{"compound": "CO2* → CO* + O* on Mo(110) precovered with 5.3 C/nm²", "system": "1.12 nm² of surface per periodic cell", "method": "optB88-vdW//rev-vdW-DF2", "remark": "the same calculation in rev-vdW-DF2 missed its lab check on clean surfaces' barriers; the surface itself rearranges; the layer has a lower arrangement that the search missed", "activation energy (E_a) relative to the adsorbed reactant state [eV]": 0.50}
{"compound": "gas-phase formation of SiClF3 and Al(CH3)2F from SiF4 and Al(CH3)2Cl via ligand exchange", "method": "transition-state theory with Eckart tunneling on PW6B95-D3(BJ)//ωB97X-D3(BJ)", "remark": "not checked against measurements", "log₁₀[k_∞(100 °C)/(cm³ molec⁻¹ s⁻¹)]": -17.4, "log₁₀[k_∞(200 °C)/(cm³ molec⁻¹ s⁻¹)]": -16.8, "log₁₀[k_∞(300 °C)/(cm³ molec⁻¹ s⁻¹)]": -16.4, "log₁₀[k_∞(400 °C)/(cm³ molec⁻¹ s⁻¹)]": -16.1}
{"compound": "yttrium-doped wurtzite Al0.75Sc0.25N (8.33% of cation sites)", "system": "(0001) thin film under -1% biaxial strain, one quasirandom Al32Sc12Y4N48 supercell, monodomain state", "method": "r2SCAN", "remark": "the same calculation in r2SCAN+rVV10 missed its lab check", "effective piezoelectric coefficient d33,f of a clamped film along the film normal [pm/V]": 8.40}
{"compound": "Pt_3 cluster adsorbed on Cu(111)", "system": "lowest-energy isomer identified, without surface reaction", "method": "PBEsol", "remark": "the same calculation in r2SCAN+rVV10 missed its lab check; the program warned about an electronic state", "cluster binding energy per atom with respect to atoms in vacuum (> 0 if bound) [eV]": 5.41}
{"compound": "SiBr4 on the Si-terminated (110) surface of Mo3Si", "method": "r²SCAN+rVV10//rev-vdW-DF2", "remark": "the same calculation in rev-vdW-DF2 missed its lab check on binding energies", "Gibbs free energy change on adsorption (harmonic) at 200 °C and 10 Pa [eV]": 0.60, "Gibbs free energy change on adsorption (harmonic) at 300 °C and 10 Pa [eV]": 0.85, "Gibbs free energy change on adsorption (harmonic) at 400 °C and 10 Pa [eV]": 1.09}
{"compound": "fragmentation of adsorbed CHCHCHCC into CHCHCH and C2 adspecies on Si-terminated CoSi2(111)", "method": "rev-vdW-DF2", "remark": "not checked against measurements", "ΔE of reaction with adsorbates at infinite separation [eV]": 0.57}
{"compound": "[Sn(OH)4(H2O)2](aq) + NO3⁻(aq) + H⁺(aq) ⇌ [Sn(NO3)(OH)3(H2O)2](aq) + H2O", "system": "ligand, in any protonation state: nitrate", "method": "ωB97M-V/SMD//B3LYP-D4 with 12 explicit outer waters", "remark": "not checked against measurements, and ωB97M-V/SMD's mean absolute error on binding constants is 1.8 log units", "log K_eq at 25 °C": 1.5, "standard-state reaction Gibbs free energy (25 °C) [kJ mol⁻¹]": -8.4}
{"compound": "short-circuited WN(0001)/Ga0.67Sc0.33N(0001)/WN(0001) capacitor with a wurtzite film and N-terminated electrodes", "system": "8 cation planes thick, ordered alloy with zigzag chains of the rarer cation, NiAs-type WN strained to fit the film, abrupt single-domain model, at the interface that the polarization points away from", "method": "r²SCAN+rVV10", "remark": "not checked against measurements; an electrode reconstructed", "d(outermost film cations–first electrode plane) [Å]": 2.24, "buckling Δz of the first electrode plane [Å]": 0.18, "Q_Bader/A of the electrode's nearer half [e/nm²]": -1.71, "avg. Bader charge, outermost film N [e]": -1.21, "height of the film's outermost N atom relative to its last cation plane [Å]": 0.80}
{"compound": "gas-phase dissociative ionization e⁻ + SiF2(SMe) → SiF2 + SMe⁺ + 2 e⁻", "method": "CCSD(T)//ωB97X-D3(BJ)", "remark": "not checked against measurements", "thermodynamic energy threshold E_thr at 0 K [eV]": 10.81}
{"compound": "gas-phase reaction SiHCl3 + HF → SiFCl3 + H2", "method": "CCSD(T)//PBE0-D3(BJ)", "reaction enthalpy at 298 K [kJ mol⁻¹]": -126.4}
{"compound": "octafluorocyclobutane adsorbed on bare α-Al2O3(0001)", "system": "undissociated, 0.73 molecules/nm²", "method": "HSE06-D3//r²SCAN+rVV10", "remark": "not checked against measurements", "adsorption energy, negative when adsorption is favourable [eV]": -0.55}
{"compound": "As2Se3", "space_group": "C2/m", "system": "Mo on As's site, on the 4i site with 6 Se neighbours at a mean 2.68 Å", "method": "HSE06", "remark": "this method missed its lab check on levels", "photoluminescence linewidth at room temperature for recombination of a conduction-band electron with the defect in charge state +1 [eV]": 0.21}
{"compound": "HF(aq) + Y(OH)2(OSi(OH)3)(H2O)(aq) → Si(OH)4(aq) + YF(OH)2(H2O)(aq)", "system": "1 M in pure H2O, no dissociation, no explicit solvent waters", "method": "PBE0-D3(BJ)/SMD//B3LYP-D4", "remark": "checked against only a few measurements; the continuum hydrates HF too weakly", "reaction free energy at 25 °C [kJ mol⁻¹]": -44.0}
{"compound": "non-crystalline In-Zn oxide of metal composition In:Zn = 1:1", "system": "O atom (bonded to 2 In and 2 Zn at 1.95 to 2.48 Å), defect-free quenched configuration #3", "method": "LAK on r²SCAN geometries", "remark": "such values missed their lab check; a learned potential made the glass", "NQCC C_Q for ¹⁷O [MHz]": 5.23}
{"compound": "erbium-doped HfO2, monoclinic P21/c polymorph, 12.5% cation-site substitution, 3.12% of O sites vacant as compensation", "system": "cell and ions relaxed to zero stress, single Hf28Er4O62 SQS cell", "method": "PBEsol", "remark": "not checked against measurements", "relative energy with respect to the ferroelectric Pca2_1 phase [meV per formula unit]": -34.7}
{"compound": "dissociative electron capture by gaseous Cr(CO)4 to form the Cr(CO)3⁻ anion and neutral CO", "method": "r²SCAN-D4//ωB97X-D3(BJ)", "remark": "not checked against measurements; the double hybrid and the other functionals disagree; a ground state's spin is unsure", "thermodynamic energy threshold E_thr at 0 K [eV]": 0.36}